Calculated properties

- CF3COOH adsorbed on bare α-Al2O3(0001), coverage 0.73 per nm², intact: rev-vdW-DF2//r2SCAN+rVV10 (remark: not checked against measurements; at best metastable, as a reacted form is lower in r2SCAN+rVV10; a bond of the surface opens) electronic adsorption energy ΔE_ads, exothermic negative -1.14 eV